Calculated properties

Pr4O4Se3 (space group Amm2), at 600 K; r2SCAN; median speed (heat carriers along the best direction): 1.6 km/s; median lifetime (heat carriers along the best direction): 3.8 ps
rock-salt lithium bromide; r2SCAN; rms displacement along one axis at 0 K (Li): 0.112 Å; rms displacement along one axis at 0 K (Br): 0.051 Å
beta-NaFeO2-type magnesium silicon nitride; r2SCAN; thermal pressure at 300 K (a): 2.0 MPa/K; thermal pressure at 300 K (b): 2.7 MPa/K; thermal pressure at 300 K (c): 1.9 MPa/K
rhombohedral thulium(III) formate (space group #160), free carriers (electrons); r²SCAN + SOC; Seebeck coefficient at 600 K (doping 1e+18 per cm³): -678 μV/K; Seebeck coefficient at 600 K (doping 1e+19 per cm³): -480 μV/K; Seebeck coefficient at 600 K (doping 1e+20 per cm³): -285 μV/K; Seebeck coefficient at 600 K (doping 1e+21 per cm³): -116 μV/K
monoclinic BaTi(PO4)2 (space group #12), hole transport; r²SCAN + SOC; Seebeck coefficient at 600 K (doping 1e+18 per cm³): 764 μV/K; Seebeck coefficient at 600 K (doping 1e+19 per cm³): 565 μV/K; Seebeck coefficient at 600 K (doping 1e+20 per cm³): 367 μV/K; Seebeck coefficient at 600 K (doping 1e+21 per cm³): 174 μV/K
Ni3GeSe2S2 (space group C2); r2SCAN; mean phonon frequency: 191 cm-1; Debye temperature of the mean phonon frequency: 367 K; widest phonon gap: 57 cm-1; zero point energy: 35.6 meV/atom; isochoric specific heat at 298 K: 0.389 J/(g K)
MgS (space group R3m), holes; r²SCAN + SOC; Seebeck coefficient at 900 K (doping 1e+18 per cm³): 827 μV/K; Seebeck coefficient at 900 K (doping 1e+19 per cm³): 629 μV/K; Seebeck coefficient at 900 K (doping 1e+20 per cm³): 432 μV/K; Seebeck coefficient at 900 K (doping 1e+21 per cm³): 244 μV/K
orthorhombic ordered Mg0.5Zn0.5S (space group #26), free carriers (electrons); HSE06 + SOC; Seebeck coefficient at 600 K (doping 1e+18 per cm³): -400 μV/K; Seebeck coefficient at 600 K (doping 1e+19 per cm³): -210 μV/K; Seebeck coefficient at 600 K (doping 1e+20 per cm³): -69 μV/K
triclinic zinc metavanadate (space group #2), temperature: 600 K; r2SCAN; lattice thermal conductivity within one 100 nm grain (a): 1.9 W/(m K); lattice thermal conductivity within one 100 nm grain (b): 1.9 W/(m K); lattice thermal conductivity within one 100 nm grain (c): 2.1 W/(m K)
Ca2Mo3O8 (space group P-1); r²SCAN+U; vibrational free energy (50 K): 66 meV/atom; vibrational free energy (100 K): 64 meV/atom; vibrational free energy (200 K): 56 meV/atom; vibrational free energy (298 K): 40 meV/atom; vibrational free energy (600 K): -44 meV/atom; vibrational free energy (1000 K): -211 meV/atom
cubic Bi3Ga5O12 (space group #230); r2SCAN; mean phonon frequency (Bi): 94 cm-1; mean phonon frequency (Ga): 238 cm-1; mean phonon frequency (O): 418 cm-1
NiInF6 (space group P-1); r²SCAN+U (remark: without LO-TO splitting); top optical phonon: 596 cm-1